Computed values

With r2SCAN+rVV10, we obtain for Nb substituting for Mo (site 1 of 2) in Mo2V2S3Te5 (space group P3m1) (1 in 6) a DOS near E$_{F}$ (about ±0.4 eV) of 0.325 states/eV per atom, a spin polarization near E$_{F}$ of 9.91 %, a total magnetization of the cell of 6.076 μB and a largest local magnetic moment (spin contribution) of 1.223 μB.
Calculations on Y$_{8}$GaGe$_{3}$Te$_{4}$ (space group R-3m, rhombohedral) with BEEF-vdW yield a DOS near E$_{F}$ (about ±0.4 eV) of 0.443 states/eV per atom.
With r²SCAN, we obtain for the titanium gallium carbide Ti$_{6}$Ga$_{2}$C (space group P4/mmm, tetragonal) a DOS near E$_{F}$ (about ±0.4 eV) of 0.944 states/eV per atom.
Calculations on $\mathrm{Sn_{In}}$ (8-fold site) in ordered In$_{0.5}$Al$_{0.5}$As (space group Amm2, orthorhombic) (substitution level 1/12) with HSE03 yield a DOS near E$_{F}$ (about ±0.4 eV) of 0.300 states/eV per atom.
With LDA, we obtain for $\mathrm{Zr_{Ta}}$ in ordered Ta$_{0.5}$Nb$_{0.5}$MoC (space group P3m1, trigonal) (substitution level 1/4) a DOS near E$_{F}$ (about ±0.4 eV) of 0.394 states/eV per atom.
With HSE, we obtain for neutral $\mathrm{V_{As}}$ (site 1 of 3) in In$_{4}$AlN$_{2}$As$_{3}$ (space group P1, triclinic) (30 atoms/cell) a DOS near E$_{F}$ (about ±0.4 eV) of 0.103 states/eV per atom.
With WC, we obtain for A15 Ta$_{3}$Au a DOS near E$_{F}$ (about ±0.4 eV) of 1.111 states/eV per atom.
Calculations on intermetallic V$_{3}$Zn$_{3}$Al (space group P6$_{3}$/m, hexagonal) with GGA-PBEsol yield a DOS near E$_{F}$ (about ±0.4 eV) of 0.685 states/eV per atom.
With r²SCAN, we obtain for the aluminum zirconium telluride AlZrTe (space group P4/nmm, tetragonal) a DOS near E$_{F}$ (about ±0.4 eV) of 0.648 states/eV per atom.
With v2-sregTM, we obtain for neutral $\mathrm{Mo_{Nb}}$ in intermetallic Nb$_{2}$V$_{5}$Mo$_{5}$ (space group C2/m, monoclinic) (36 atoms/cell) a DOS near E$_{F}$ (about ±0.4 eV) of 0.903 states/eV per atom.
With r²SCAN, we obtain for $\mathrm{Ge_{Al}}$ in intermetallic Ta$_{3}$Ru$_{4}$Al (space group P4/mmm, tetragonal) (substitution level 1/4) a DOS near E$_{F}$ (about ±0.4 eV) of 0.514 states/eV per atom.
Calculations on intermetallic Au$_{5}$Ag$_{2}$ (space group C2/c, monoclinic) with HISS yield a DOS near E$_{F}$ (about ±0.4 eV) of 0.219 states/eV per atom.
With r2SCAN-L, we obtain for TaMoSSe$_{3}$ (space group P3m1, trigonal) a DOS near E$_{F}$ (about ±0.4 eV) of 0.353 states/eV per atom.
With GGA-PBEsol, we obtain for PtCo2Cu2Al5 (space group C2/m) a DOS near E$_{F}$ (about ±0.4 eV) of 0.428 states/eV per atom.
Calculations on intermetallic Y$_{3}$Au$_{2}$Zn$_{3}$ (space group Cmcm, orthorhombic) with r2SCAN+SOC yield a DOS near E$_{F}$ (about ±0.4 eV) of 0.690 states/eV per atom.
Calculations on a neutral In vacancy (site 1 of 2) in Ag12CuIn3 (space group P4/mmm) (32-atom cell) with HSE yield a DOS near E$_{F}$ (about ±0.4 eV) of 0.253 states/eV per atom.
Calculations on intermetallic Ti$_{4}$WRh$_{3}$ (space group P4/mmm, tetragonal) with r²SCAN yield a DOS near E$_{F}$ (about ±0.4 eV) of 0.868 states/eV per atom.
With GGA-PBEsol, we obtain for $\mathrm{Au_{Ir}}$ in titanium iridium silicide TiIrSi (space group Pnma, orthorhombic) (substitution level 1/8) a DOS near E$_{F}$ (about ±0.4 eV) of 0.634 states/eV per atom.
Calculations on a neutral Sr vacancy (site 1 of 3) in Sr5Tl3 (space group Fmmm) (32-atom cell) with r2SCAN+SOC yield a DOS near E$_{F}$ (about ±0.4 eV) of 0.910 states/eV per atom.
With PBEsol+SOC, we obtain for TaVGe (space group P-62m) a DOS near E$_{F}$ (about ±0.4 eV) of 0.739 states/eV per atom, a largest local magnetic moment (spin contribution) of 0.968 μB and a largest absolute orbital contribution to an atom's magnetic moment of 0.015 μB.
With HISS, we obtain for $\mathrm{Bi_{Sn}}$ in NbSnS$_{2}$Se$_{2}$ (space group P-3m1, trigonal) (substitution level 1/4) a DOS near E$_{F}$ (about ±0.4 eV) of 0.316 states/eV per atom.
Calculations on neutral $\mathrm{F_{i}}$ in rubidium technetium fluoride Rb$_{2}$TcF$_{6}$ (space group P-3m1, trigonal) (27 atoms/cell) with HSE (remark: doubtful: the average over energy may be far from the value at the Fermi level itself, and can even change the other way) yield a DOS near E$_{F}$ (about ±0.4 eV) of 0.294 states/eV per atom.
Calculations on $\mathrm{Ta_{Nb}}$ in Cs$_{2}$RbNbOF$_{5}$ (space group I4mm, tetragonal) (substitution level 1/4) with HSE (remark: doubtful: a missing or small moment may come from starting with too little spin, or none) yield a DOS near E$_{F}$ (about ±0.4 eV) of 0.274 states/eV per atom.
With HSE, we obtain for AuInSSe (space group Cm) (remark: doubtful: this method may have relaxed the cell to another structure than the given one) a DOS near E$_{F}$ (about ±0.4 eV) of 0.142 states/eV per atom.
Calculations on Ti substituting for Hf in HfRhCuZn (space group F-43m) (1 in 8) with r²SCAN yield a DOS near E$_{F}$ (about ±0.4 eV) of 0.599 states/eV per atom.
Calculations on a neutral Ga interstitial in Mg6InGa5 (space group C2/m) (24-atom cell) with GGA-PBEsol yield a DOS near E$_{F}$ (about ±0.4 eV) of 0.360 states/eV per atom.
Calculations on a neutral Al vacancy (site 2 of 5) in Pt3NiCuAl7 (space group Amm2) (24-atom cell) with HSEsol yield a DOS near E$_{F}$ (about ±0.4 eV) of 0.334 states/eV per atom.
With r²SCAN, we obtain for B1 NpS a DOS near E$_{F}$ (about ±0.4 eV) of 1.478 states/eV per atom, a spin polarization near E$_{F}$ of 65.84 % and a largest local magnetic moment (spin contribution) of 3.638 μB. Experimentally, it has an ordered moment of 0.9 μB (NaCl type, for Np).
With r2SCAN+rVV10+SOC, we obtain for Sc substituting for Zr (site 2 of 2) in Zr4Ti2NbN7 (space group R-3m) (25% Sc) a DOS near E$_{F}$ (about ±0.4 eV) of 0.348 states/eV per atom.
With SCAN+rVV10, we obtain for the hafnium indium telluride Hf$_{4}$InTe$_{8}$ (space group R-3m, rhombohedral) a DOS near E$_{F}$ (about ±0.4 eV) of 0.336 states/eV per atom.
With HSE, we obtain for Pd substituting for Rh in Ir4Rh (space group C2/m) (1 in 6) a DOS near E$_{F}$ (about ±0.4 eV) of 0.776 states/eV per atom.
Calculations on $\mathrm{P_{O}}$ (site 4 of 4) in barium vanadium oxide Ba$_{2}$V$_{5}$O$_{9}$ (space group P4/mmm, tetragonal) (substitution level 1/18) with r²SCAN yield a DOS near E$_{F}$ (about ±0.4 eV) of 0.380 states/eV per atom.